MgIrB (magnesium iridium boride) (space group P6₂22, hexagonal) was studied in r2SCAN+rVV10, where its density equals 10.03 g/cm³, its energy above competing phases equals -4 meV/atom, its cohesive energy equals 5.71 eV/atom and its states at Fermi level equals 0.24 per eV per atom.
alpha-silver orthovanadate was studied in r2SCAN+rVV10, where its density equals 6.46 g/cm³, its energy above competing phases equals -38 meV/atom and its cohesive energy equals 4.50 eV/atom.
the Hf-Ga compound HfGa (space group Pnma, orthorhombic) was studied in r2SCAN, where its density equals 11.17 g/cm³, its energy above competing phases equals -40 meV/atom, its cohesive energy equals 5.20 eV/atom and its states at Fermi level equals 0.44 per eV per atom.
Na2Ti2Sb2O (space group I4/mmm) was studied in r2SCAN+rVV10, where its density equals 4.71 g/cm³, its energy above competing phases equals -42 meV/atom, its cohesive energy equals 4.20 eV/atom and its states at Fermi level equals 0.14 per eV per atom.
Ag₂P₂O₇ (space group C2/m, monoclinic) was studied in r2SCAN, where its density equals 4.65 g/cm³, its energy above competing phases equals 9 meV/atom and its cohesive energy equals 4.51 eV/atom.
Within r2SCAN, Ag₄HgSi₂S₇ (space group Cc, monoclinic) is found to have a density of 4.97 g/cm³, an energy above competing phases of 3 meV/atom and a cohesive energy of 3.44 eV/atom.
the In-Bi compound In₂Bi (space group P6₃/mmc, hexagonal) was studied in r2SCAN, where its density equals 8.38 g/cm³, its energy above competing phases equals 85 meV/atom, its cohesive energy equals 2.33 eV/atom and its states at Fermi level equals 0.42 per eV per atom.
Within r2SCAN+rVV10, Bi₂₄NbSb₇Se₄₈ (space group P1, triclinic) is found to have a density of 6.93 g/cm³, an energy above competing phases of 50 meV/atom, a cohesive energy of 3.09 eV/atom and a states at Fermi level of 0.00 per eV per atom.
Mg2InN (space group P63/mmc) was studied in r2SCAN, where its density equals 4.35 g/cm³, its energy above competing phases equals 53 meV/atom, its cohesive energy equals 3.22 eV/atom and its states at Fermi level equals 0.24 per eV per atom.
Ag₃GeTe₄ (space group I4̄2m, tetragonal) was studied in r2SCAN+rVV10, where its density equals 6.17 g/cm³, its energy above competing phases equals 26 meV/atom, its cohesive energy equals 2.99 eV/atom and its states at Fermi level equals 0.59 per eV per atom.
strontium selenogallate (space group Cccm, orthorhombic) was studied in r2SCAN+rVV10, where its density equals 4.85 g/cm³, its energy above competing phases equals 5 meV/atom and its cohesive energy equals 3.92 eV/atom.
Within r2SCAN, barium divanadate (space group P1̄, triclinic) is found to have a density of 4.50 g/cm³, an energy above competing phases of -19 meV/atom and a cohesive energy of 6.08 eV/atom.